DFT results

cubic CaMg (space group Pm-3m, No. 221)
functional: PBEsol
density: 1.766 g/cm³
mean distance to the nearest neighbour: 3.400 Å
lattice constant a: 3.926 Å
mean distance from the Mg site to its 10 nearest neighbours: 3.505 Å

orthorhombic Mg3O4Zn (space group Imma, No. 74)
functional: PBE
density: 4.310 g/cm³
mean distance to the nearest neighbour: 2.121 Å
lattice constant a: 4.269 Å
lattice constant b: 4.270 Å
lattice constant c: 17.10 Å

trigonal As2GaIn2Sb (space group P3m1, No. 156)
functional: PBE
density: 5.300 g/cm³
mean distance to the nearest neighbour: 2.647 Å
lattice constant a: 4.382 Å
lattice constant c: 21.52 Å
mean distance from the Sb site to its 4 nearest neighbours: 2.745 Å

tetragonal HfN2V (space group P4/mmm, No. 123)
functional: PBE
remark: not the ground state
density: 10.12 g/cm³
mean distance to the nearest neighbour: 2.193 Å
lattice constant a: 3.101 Å
lattice constant c: 4.393 Å
mean distance from the V site to its 6 nearest neighbours: 2.194 Å

cubic BaO3Ta (space group Pm-3m, No. 221)
functional: PBEsol
density: 8.934 g/cm³
mean distance to the nearest neighbour: 2.211 Å
lattice constant a: 4.083 Å
mean distance from the Ta site to its 6 nearest neighbours: 2.042 Å

trigonal C3Si3SnZr (space group P3m1, No. 156)
functional: PBEsol
density: 4.762 g/cm³
mean distance to the nearest neighbour: 2.017 Å
lattice constant a: 3.195 Å
lattice constant c: 13.03 Å
mean distance from the Zr site to its 4 nearest neighbours: 2.796 Å

cubic NbO3Pb (space group Pm-3m, No. 221)
functional: PBE
density: 8.482 g/cm³
mean distance to the nearest neighbour: 2.212 Å
lattice constant a: 4.085 Å
mean distance from the Pb site to its 12 nearest neighbours: 2.888 Å

trigonal MoNiP2 (space group P-3m1, No. 164)
functional: PBEsol
density: 6.850 g/cm³
mean distance to the nearest neighbour: 2.312 Å
lattice constant a: 3.310 Å
lattice constant c: 5.534 Å
mean distance from the Mo site to its 6 nearest neighbours: 2.467 Å

trigonal MnS2Zn (space group P-3m1, No. 164)
functional: PBEsol
remark: not the ground state
density: 4.726 g/cm³
mean distance to the nearest neighbour: 2.525 Å
lattice constant a: 3.567 Å
lattice constant c: 5.882 Å
mean distance from the S site to its 6 nearest neighbours: 2.530 Å

AlIn3O6 (space group R32), R3 order with 38% unlike pairs
functional: r2SCAN
density: 6.667 g/cm³
mean distance to the nearest neighbour: 2.011 Å
lattice constant a: 5.334 Å
lattice constant c: 28.35 Å

Cu2AlGaO4 (space group P-31m)
functional: PBEsol
density: 5.746 g/cm³
mean distance to the nearest neighbour: 1.873 Å
lattice constant a: 5.038 Å
lattice constant c: 11.35 Å

orthorhombic GeO8SnW2 (space group Cmm2, No. 35)
functional: PBEsol
density: 7.468 g/cm³
mean distance to the nearest neighbour: 1.930 Å
lattice constant a: 6.717 Å
lattice constant b: 6.806 Å
lattice constant c: 6.683 Å
mean distance from the W site to its 6 nearest neighbours: 1.954 Å

hexagonal Mg4SrZr (space group P-6m2, No. 187)
functional: LDA
density: 3.076 g/cm³
mean distance to the nearest neighbour: 2.993 Å
lattice constant a: 5.962 Å
lattice constant c: 9.682 Å
mean distance from the Zr site to its first shell of neighbours: 2.826 Å

orthorhombic lead scandium niobate (Pb2ScNbO6) (space group Pmm2, No. 25)
functional: r²SCAN+rVV10
density: 7.837 g/cm³
mean distance to the nearest neighbour: 2.041 Å
lattice constant a: 4.014 Å
lattice constant b: 8.073 Å
lattice constant c: 4.239 Å
mean distance from the Sc site to its 5 nearest neighbours: 2.068 Å

tetragonal AlInN3Y (space group I4mm, No. 107)
functional: PBEsol
density: 6.273 g/cm³
mean distance to the nearest neighbour: 2.089 Å
lattice constant a: 3.295 Å
lattice constant c: 13.29 Å
mean distance from the In site to its first shell of neighbours: 2.119 Å

2H-silicon carbide (space group P6_3mc, No. 186), wurtzite input cell
functional: rev-vdW-DF2
density: 3.185 g/cm³
mean distance to the nearest neighbour: 1.890 Å
lattice constant a: 3.086 Å
lattice constant c: 5.069 Å
shortest distance from Si to another atom: 1.890 Å
measured: density 3.2 g/cm³ (2H wurtzite, single crystal, X-ray density, X-ray diffraction), a = 3.076, c = 5.058 Å (2H)